{"compound": "ordered Sn0.4375Ge0.3125Si0.25", "space_group": "P1, no. 1", "system": "neutral silicon vacancy (next to 1 Si and 3 Sn), 32-atom supercell, referenced to the pure elements", "method": "DFT-LDA", "remark": "doubtful: it includes the strain energy of another functional's geometry", "formation energy [eV]": 1.13}
{"compound": "Mo9NiSi6", "space_group": "C2, no. 5", "system": "neutral antisite nickel on the molybdenum sublattice (6-fold site), 32-atom supercell, referenced to the pure elements", "method": "r2SCAN meta-GGA", "formation energy [eV]": -0.81}
{"compound": "BaIrRhB2", "space_group": "I-4m2", "system": "neutral H interstitial, 25-atom cell, from the pure elements", "method": "r2SCAN-L", "remark": "doubtful: it includes the strain energy of another functional's geometry", "formation energy [eV]": -0.61}
{"compound": "CsAg3Se2", "space_group": "C2/m, no. 12", "system": "neutral silver vacancy (next to 7 Ag and 3 Se), 36-atom supercell, referenced to the pure elements", "method": "r2SCAN-L", "remark": "doubtful: it includes the strain energy of another functional's geometry", "formation energy [eV]": 0.66}
{"compound": "ZrTiW2Si8", "space_group": "C222, no. 21", "system": "neutral tungsten vacancy, 24-atom supercell, referenced to the pure elements", "method": "AM05", "remark": "doubtful: it includes the strain energy of another functional's geometry", "formation energy [eV]": 2.93}
{"compound": "Ti2TaNbC4", "space_group": "I4/mmm, no. 139", "system": "neutral titanium vacancy, 32-atom supercell, referenced to the pure elements", "method": "optB88-vdW", "remark": "doubtful: it includes the strain energy of another functional's geometry", "formation energy [eV]": 6.25}
{"compound": "Y6Ge2Se3S", "space_group": "P-1, no. 2", "system": "neutral yttrium vacancy (next to 1 Ge, 2 S and 3 Se), 36-atom supercell, referenced to the pure elements", "method": "OFR2", "remark": "doubtful: it includes the strain energy of another functional's geometry", "formation energy [eV]": 2.25}
{"compound": "MnFe14Ge", "space_group": "Cmmm, no. 65", "system": "neutral iron vacancy (site 6 of 6), 32-atom supercell, referenced to the pure elements", "method": "MACE-MPA-0 (machine-learned potential)", "formation energy [eV]": 1.77}
{"compound": "Rh3NiAl4", "space_group": "P4/mmm, no. 123", "system": "neutral antisite aluminum on the nickel sublattice, 32-atom supercell, referenced to the pure elements", "method": "DFT (PBEsol)", "formation energy [eV]": 1.65}
{"compound": "PtPdNi2", "space_group": "P4/mmm", "system": "neutral Pd vacancy, 32-atom cell, from the pure elements", "method": "r2SCAN meta-GGA", "remark": "doubtful: it includes the strain energy of another functional's geometry", "formation energy [eV]": 1.29}
{"compound": "tantalum pentoxide", "space_group": "Cmcm, no. 63", "system": "neutral hydrogen interstitial, 42-atom simulation cell, O-rich chemical potentials", "method": "BLYP", "remark": "doubtful: it includes the strain energy of another functional's geometry", "formation energy [eV]": 0.48}
{"compound": "Zr2Ir3PtSi4", "space_group": "P-4m2", "system": "neutral Ir vacancy (5-fold site), 40-atom cell, from the pure elements", "method": "DFT (PBEsol)", "formation energy [eV]": 2.31}
{"compound": "Au12AgZn3", "space_group": "P4/mmm, no. 123", "system": "neutral gold vacancy (site 4 of 5), 32-atom supercell, referenced to the pure elements", "method": "r2SCAN meta-GGA", "formation energy [eV]": 0.46}
{"compound": "Mg6Ag2Ga", "space_group": "P-3m1, no. 164", "system": "neutral magnesium vacancy (next to 3 Ag, 1 Ga and 10 Mg), 36-atom supercell, referenced to the pure elements", "method": "DFT (PBEsol)", "remark": "doubtful", "formation energy [eV]": 0.31}
{"compound": "CaPtP", "space_group": "Pmc2_1, no. 26", "system": "neutral phosphorus vacancy (site 2 of 2), 24-atom supercell, referenced to the pure elements", "method": "HSE06 hybrid DFT", "remark": "doubtful: it includes the strain energy of another functional's geometry", "formation energy [eV]": 3.59}
{"compound": "ScZrTiAl", "space_group": "P4/nmm", "system": "neutral Zr vacancy, 32-atom cell, from the pure elements", "method": "DFT (PBEsol)", "formation energy [eV]": 2.61}
{"compound": "Ti5Nb3C2N6", "space_group": "Pm, no. 6", "system": "neutral carbon vacancy (next to 4 Nb and 2 Ti), 32-atom supercell, referenced to the pure elements", "method": "DFT (PBEsol)", "formation energy [eV]": 0.53}
{"compound": "Ti2MnIr2NiAl2", "space_group": "P-4m2, no. 115", "system": "neutral antisite manganese on the iridium sublattice (site 2 of 2), 32-atom supercell, referenced to the pure elements", "method": "DFT (PBEsol)", "formation energy [eV]": 1.73}
{"compound": "CsAgSe4", "space_group": "P2_12_12_1, no. 19", "system": "neutral silver vacancy, 24-atom supercell, referenced to the pure elements", "method": "DFT (PBEsol)", "formation energy [eV]": 1.00}
{"compound": "Rh3Cu", "space_group": "C2/m, no. 12", "system": "neutral oxygen interstitial, 32-atom simulation cell, Cu-rich chemical potentials", "method": "DFT (PBEsol)", "formation energy [eV]": 0.88}
{"compound": "Cd2Zn3S3Se2", "space_group": "Imm2, no. 44", "system": "neutral cadmium vacancy (next to 4 S), 30-atom supercell, referenced to the pure elements", "method": "r2SCAN meta-GGA", "formation energy [eV]": 4.29}
{"compound": "Hf2Zr2NbS10", "space_group": "P3m1, no. 156", "system": "neutral sulfur vacancy (site 8 of 10), 45-atom supercell, referenced to the pure elements", "method": "r2SCAN+rVV10", "remark": "doubtful: it includes the strain energy of another functional's geometry", "formation energy [eV]": 3.98}
{"compound": "ordered HfAs0.5P0.5", "space_group": "P6_3/mmc, no. 194", "system": "neutral antisite arsenic on the phosphorus sublattice, 32-atom supercell, referenced to the pure elements", "method": "SevenNet-l3i5 (machine-learned potential)", "formation energy [eV]": 0.74}
{"compound": "MgV4O10", "space_group": "P-1", "system": "neutral V vacancy (6-fold site), 30-atom cell, from the pure elements", "method": "DFT (PBEsol)", "formation energy [eV]": 7.13}